Formula & Space group & Case & Theory & N(E) within ~0.2 eV of E$_F$ [states/eV per atom] & Mean Fermi speed [10⁵ m/s] \\
\hline
TiRh3 & Pm-3m & +1.8% shear strain between [110] and [001] & HLE17 & 0.996 & 3.822 \\